According to r2SCAN+rVV10, amorphous GeS (atomic ratio Ge:S = 43:57) (remark: a learned potential made the glass) has a density of 3.316 g cm⁻³, an E-modulus of 30.4 GPa, a ⟨CN⟩ of 2.83, an average bond distance of 2.291 Å and a per-atom formation energy of -0.218 eV atom⁻¹. According to r2SCAN+rVV10, amorphous Si30Zn30Ga20Ge20 oxide (remark: a learned potential made the glass) has a density of 4.056 g cm⁻³, an E-modulus of 79.8 GPa, an avg. CN of cations of 4.23, an average bond distance of 1.820 Å and a per-atom formation energy of -2.17 eV atom⁻¹. At the r2SCAN+rVV10 level, amorphous Ti13.5La12.4Hf9.6O64.6 (remark: a learned potential made the glass) shows a density of 6.344 g cm⁻³, an E-modulus of 108 GPa, an avg. CN of cations of 6.43, an average bond distance of 2.210 Å and a per-atom formation energy of -3.63 eV atom⁻¹. At the r²SCAN level, amorphous Fe81B13Si6 (remark: a learned potential made the glass) shows a density of 7.235 g cm⁻³, a ⟨CN⟩ of 12.3, an average bond distance of 2.511 Å and a per-atom formation energy of 0.0169 eV atom⁻¹.